{"formula": "HF on the rutile TiO2 (110) surface, bare", "case": "coverage 0.87 per nm², reacted: split into F (on Ti) and H (on O), 1 F-H bond opened", "xc": "r2SCAN+rVV10", "Σq_Bader over the original adsorbate atoms [e]": -0.01, "vacuum level shift ΔE_vac due to adsorption [eV]": -0.02}
{"formula": "HF on the rutile SnO2 (110) surface, bare", "case": "coverage 0.78 per nm², reacted: split into F (on Sn) and H (on O), 1 F-H bond opened", "xc": "r2SCAN+rVV10", "Σq_Bader over the original adsorbate atoms [e]": -0.10, "vacuum level shift ΔE_vac due to adsorption [eV]": 0.03}
{"formula": "SOCl2 adsorbed on bare Ir(111)", "case": "coverage 0.98 per nm², reacted: split into SO (on Ir) and 2 × Cl (on Ir), 2 S-Cl bonds opened", "xc": "r2SCAN+rVV10", "Σq_Bader over the original adsorbate atoms [e]": -1.13, "adsorbate-induced work function change [eV]": -0.30}
{"formula": "WF6 adsorbed on the clean β-Si3N4(0001) surface", "case": "coverage 0.67 per nm², reacted: split into WF4 (on N and Si) and 2 × F (on Si), 2 W-F bonds opened", "xc": "r2SCAN+rVV10", "remark": "the surface is metastable, as it has a lower form", "Σq_Bader over the original adsorbate atoms [e]": -1.29, "vacuum level shift ΔE_vac due to adsorption [eV]": -0.35}